First-principles data

Q: What does PBEsol give for randomly placed Hf atoms on Al sites in NiAl [Pm-3m] (11.8 per 100 lattice sites, or 24% of the Al sites) (remark: not fully relaxed)?
A: The typical nearest-neighbour Hf–Hf separation is 3.06 Å, the typical separation of Hf from its nearest Al neighbour is 2.91 Å, the typical separation of Hf from its nearest Ni neighbour is 2.56 Å, the typical nearest-neighbour Al–Al separation is 2.85 Å, the typical separation of Al from its nearest Ni neighbour is 2.47 Å and the typical nearest-neighbour Ni–Ni separation is 2.80 Å.